Computed values

formula; case; theory; remark; Gibbs free energy change for the reaction at 25 °C [kJ mol⁻¹]; electronic reaction energy [kJ mol⁻¹]
aqueous reaction Si(CH3)3(OSi(CH3)3) + H2O → Si(OH)(CH3)3 + Si(OH)(CH3)3; undissociated species, c = 1 mol/L, pure H2O as implicit solvent only; ωB97M-V/SMD//B3LYP-D4; checked against only a few measurements; 5.7; 26.1